DFT results

Compound, Symmetry, Method, Remark, Result, experiment
TiTe3, P21/m, r2SCAN+rVV10, -, average volume per atom 27.2 Å^3/atom, -
Sc3S4, C2/m, r2SCAN, "metallic, and in good metals electrons carry most of the heat", electronic thermal conductivity LσT at 300 K (Wiedemann–Franz) 22 W m-1 K-1; bulk/shear modulus ratio 1.41; P-wave velocity VP 6.65 km s⁻¹; transverse acoustic velocity 4.02 km s⁻¹; mean sound speed 4.44 km s⁻¹; Debye temperature (ΘD) 486 K; lower limit of lattice thermal conductivity 1.1 W m-1 K-1, -
CoGeAsO6, C2/c, r2SCAN+U, -, EFG Vzz (Co) 20.2 ×10²¹ V/m²; EFG asymmetry parameter η at the Co site 0.05; Co quadrupolar coupling constant CQ (absolute value) 205 MHz; frequency of the uppermost Co NQR line 43.9 MHz; EFG Vzz (Ge) 2.51 ×10²¹ V/m²; EFG asymmetry parameter η at the Ge site 0.08, -
C6H3F3, C2/c, r2SCAN+rVV10, -, "effective mass of holes in the c direction 2.5 m₀; mh* normal to the bc plane 34 m₀; m*h,b 37 m₀", -
C30H22N4O8, P-1, r2SCAN+rVV10, -, mean atoms-in-molecules (AIM) charge on C 0.36 e; mean atoms-in-molecules (AIM) charge on H 0.22 e; mean atoms-in-molecules (AIM) charge on O -1.26 e; mean atoms-in-molecules (AIM) charge on N -1.36 e, -
Mg(OH)F (magnesium hydroxyfluoride), Pnma, r2SCAN shifted to the HSE06 gap, -, zero-frequency electronic refractive index 1.47; ε_inf 2.16; index of refraction n for 589 nm light 1.48; long-wavelength birefringence 0.018; 589 nm birefringence 0.017; reciprocal dispersive power 92, -
La3Pd3Zn, Cmcm, r2SCAN, -, unscreened plasma energy of the conduction electrons 2.90 eV; lowest principal unscreened plasma frequency 2.29 eV; lowest plasmon excitation energy 10.84 eV; plasmonic figure of merit −ε′/ε″ at 633 nm 0.47; solar absorptivity of the opaque material 40 %; T_lum (film thickness 10 nm) 36 %, -
Sc5GaTe4, I4/m, HSE06, -, calculated E_gap 0.00 eV, -
K2NbBr6, P21/c, r2SCAN+rVV10, -, number of electrons in occupied 3p states per K atom 6.0; barycentre of the filled part of the K 3p band referenced to the valence band edge Ev -13.66 eV; number of electrons in occupied 4d states per Nb atom 3.7; number of electrons in occupied 4p states per Br atom 5.4; barycentre of the filled part of the Br 4p band referenced to the valence band edge Ev -3.15 eV, -
EuCoTeO6, P-31c, r2SCAN+U, -, number of electrons in occupied 5d states per Eu atom 1.0; barycentre of the filled part of the Eu 5d band referenced to the valence band edge Ev -3.33 eV; number of electrons in occupied 4f states per Eu atom 6.2; barycentre of the filled part of the Eu 4f band referenced to the valence band edge Ev -1.00 eV; number of electrons in occupied 3d states per Co atom 7.1; barycentre of the filled part of the Co 3d band referenced to the valence band edge Ev -2.02 eV, -
TiCl4 (titanium tetrachloride), P21/c, r2SCAN+rVV10, -, ΔE_hull 12 meV atom⁻¹; cohesive energy 3.92 eV/atom; ρ 2.20 g/cm^3, density 2.06 g/cm³ (solid)
SrMg2Zn2, I4/mmm, r2SCAN, -, elastic shear modulus 18.5 GPa; Young's modulus 48.1 GPa; Poisson ratio 0.30; ρ 3.70 g/cm^3; bulk modulus of elasticity 40.0 GPa; universal anisotropy 3.1, -
Hf3In5, Cmmm, r2SCAN, -, product of resistivity and electron mean free path along the least favourable axis 21.2 ×10⁻¹⁶ Ω m², -
MgSnF4, P-1, r2SCAN shifted to the HSE06 gap, -, zero-frequency electronic refractive index 1.72; ε_inf 2.95; index of refraction n for 589 nm light 1.76; long-wavelength birefringence 0.100; 589 nm birefringence 0.128; reciprocal dispersive power 25, -
Hf4ZnGa11, P4mm, r2SCAN, -, partial DOS of Hf 5d states at EF per eV and Hf atom 0.42; partial DOS of Zn 3d states at EF per eV and Zn atom 0.010; partial DOS of Ga 4s states at EF per eV and Ga atom 0.033; partial DOS of Ga 4p states at EF per eV and Ga atom 0.11, -
Ac3ZnGe, C2/m, r2SCAN, -, site-projected magnetic moment of Zn -0.04 μB, -
tetragonal perovskite Bi2ZnVO6, -, r2SCAN+U, -, Zn quadrupolar coupling constant CQ (absolute value) 20.4 MHz; frequency of the uppermost Zn NQR line 6.12 MHz; EFG Vzz (V) 9.27 ×10²¹ V/m²; EFG asymmetry parameter η at the V site 0.00; V quadrupolar coupling constant CQ (absolute value) 11.7 MHz; frequency of the uppermost V NQR line 2.50 MHz, -
NiPdAu, P4/nmm, r2SCAN, -, number of electrons in occupied 3d states per Ni atom 8.7; normalized first moment of the occupied Ni 3d projected density of states about EF -1.98 eV; number of electrons in occupied 4d states per Pd atom 9.4; normalized first moment of the occupied Pd 4d projected density of states about EF -2.67 eV; number of electrons in occupied 5d states per Au atom 9.7; normalized first moment of the occupied Au 5d projected density of states about EF -4.23 eV, -
EuIr4B4, P42/n, r2SCAN, -, maximum sphere-projected spin moment 6.62 μB, -
FeNiIr2, P4/mmm, r2SCAN, -, calculated Eg (with SOC) 0.00 eV, -
K3MgH5, I4/mcm, r2SCAN shifted to the HSE06 gap, -, refractive index perpendicular to the c axis at 589 nm 1.65; RI at 589 nm (along c) 1.66, -
AgW2O2F9, P2/c, r2SCAN+rVV10, -, C11 60.8 GPa; C12 14.7 GPa; C13 15.6 GPa; C22 45.4 GPa; C23 9.6 GPa; C33 41.1 GPa, -
BaMg11Au, C2/m, r2SCAN, -, real part of the dielectric function at 633 nm -22; ε2 at 633 nm 16, -
FeCoPd4, P4/mmm, r2SCAN, -, bulk modulus B 174 GPa, -
BaCuH3, Cmc21, HSE06, -, calculated E_gap 2.44 eV, -
BaAl2SiS6, P1, r2SCAN + SOC, -, valence-band spin splitting 7 meV; conduction-band spin splitting 0.00 meV, -
Nb2Co2Pt, P4/mbm, r2SCAN, -, ΔHf -0.31 eV/atom, -
Y2Ir2O7 (yttrium iridate), Fd-3m, r2SCAN, -, average spin moment per Ir atom including induced moments 0.99 μB, -
PtAsTe4, C2/m, r2SCAN+rVV10, -, partial DOS of Pt 5d states at EF per eV and Pt atom 0.26; partial DOS of As 4s states at EF per eV and As atom 0.11; partial DOS of As 4p states at EF per eV and As atom 0.18; partial DOS of Te 5s states at EF per eV and Te atom 0.025; partial DOS of Te 5p states at EF per eV and Te atom 0.42, -
CsMo3S3, P63/m, r2SCAN, -, ρ 5.05 g/cm^3, -
Y5GaBi2, Pnma, r2SCAN+rVV10, -, electronic density of states at the Fermi level N(EF) 0.43 per eV per atom, -
Sc2CoNiGa, Imm2, r2SCAN, -, Co quadrupolar coupling constant CQ (absolute value) 39.7 MHz; frequency of the uppermost Co NQR line 8.16 MHz; EFG Vzz (Ni) 5.96 ×10²¹ V/m²; EFG asymmetry parameter η at the Ni site 0.42; Ni quadrupolar coupling constant CQ (absolute value) 23.4 MHz; frequency of the uppermost Ni NQR line 12.0 MHz, -